With rev-vdW-DF2//r2SCAN+rVV10, we obtain for the etch step (*Si)GeCl3 + HCl(g) → *SiH + GeCl4(g) (HCl breaking the last Ge-Si back bond) on H-terminated Si(111) (one H per surface Si atom) (A_cell = 1.15 nm²) (remark: r2SCAN+rVV10 missed its lab check on barriers) an activation barrier relative to the adsorbed reactants of 2.28 eV, a relative TS energy (separated reactants = 0) of 2.04 eV, an E(TS) − E(adsorbed products) of 2.05 eV and an overall barrier height (greatest energy of any state above any preceding one, desorption steps included) of 2.28 eV.